crystal & symmetry & case & theory & remark & result \\
\hline
TlCdAsTe₃ & Pc, monoclinic & - & HSE06 & - & calculated VBM–CBM gap 0.96 eV \\
Li2HgS2 & P-4m2 & - & r²SCAN+rVV10 & - & calculated direct gap E_g^dir 1.57 eV \\
SbBO4 & I-4 & - & a calculation of effective masses (r²SCAN on HSE06's structure, without spin-orbit coupling) & - & hole effective mass in the lightest direction 4.66 m₀; hole effective mass in the heaviest direction 6.24 m₀; energy separation to the next band at the valence band maximum 0.32 eV; minimum vertical separation between the two lowest conduction bands near the CBM (r2SCAN) 4.24 eV; closest approach in energy of the top valence band to the next lower band around the VBM 0.00 eV \\
Sb₃O₃(BO₃) & P6₃/m, hexagonal & - & r2SCAN & - & electronic contribution to the dielectric constant 3.15; lowest optical phonon frequency ω_opt(Γ) 16 cm-1; highest optical phonon frequency for q → 0 including the nonanalytic term 1340 cm-1; average frequency of the IR-active modes 180 cm-1 \\
LiMgAuIn & F4̄3m, cubic & wavelength: 633, thickness: 10 & PBEsol, for the best-conducting or the mean polarisation & - & E_pl of the lowest plasmon mode (best-conducting or average polarization) 1.79 eV \\
Na₁₃C₄F₁₂ & P4/mmm, tetragonal & gap: HSE06 & the Bethe-Salpeter equation (on r²SCAN's bands) & - & E_b^BSE (lowest singlet exciton) 3.075 eV; E(first non-dark singlet) − E(S_1) 2370 meV; E(S_1) − E(T_1) 535.6 meV \\
ReAl6 & Cmcm & - & r²SCAN+rVV10 & - & volume per atom 15.9 Å³ per atom \\
LaNi2As2 & I4/mmm & - & r2SCAN & - & net transport spin polarization along the majority-spin direction 0.0 %; lowest intraband plasma frequency over all polarization directions 4.04 eV; intraband plasma frequency maximised over crystal directions 4.65 eV; product of bulk resistivity and electron mean free path 13.9 10⁻¹⁶ Ω m²; best-axis ρλ product 12.2 10⁻¹⁶ Ω m²; (ρλ)_max (worst axis) 14.8 10⁻¹⁶ Ω m² \\
PdCuZn2 & Fm-3m & wavelength: 633, thickness: 10 & PBEsol & - & plasma energy (minimum over polarisation directions) 8.98 eV; second-largest principal plasma energy ħω_p as a fraction of the largest 1; power reflection coefficient at 633 nm 92 %; localised surface plasmon Q factor (−ε_1/ε_2) for 633 nm light 6.58; CIE L* 89; a* (CIE 1976 L*a*b*) 6 \\
Li₄CdP₂ & Pmm2, orthorhombic & - & r²SCAN+rVV10 with independent particles and r²SCAN+rVV10's gap, where absorption reaches 1 per μm & by direct transitions alone, 0.31 eV above the indirect gap & E(α = 1 μm⁻¹) 1.91 eV \\
MgAg4 & I4/m & - & r2SCAN & - & heat of formation -0.10 eV per atom \\
Li₂PdPt & Pnnm, orthorhombic & - & r²SCAN+rVV10 & - & intraband plasma frequency maximised over crystal directions 8.04 eV; largest minus smallest principal plasma frequency 4.81 eV \\